DFT results

compound; symmetry; case; theory; calculated band gap E_g [eV]
Cs2KCrBrCl5; #107; -; DD-r2SCANH; 5.2
Ta4ZrFe5; #123; at p = 6 GPa; WC; 0.0